| Formula | Symmetry | Case | Functional | Ionization potential [eV] |
|---|---|---|---|---|
| (100)-oriented Pb3S2Se surface | No. 12 | thickness t = 6.4 Å | GGA-PBE | 4.40 |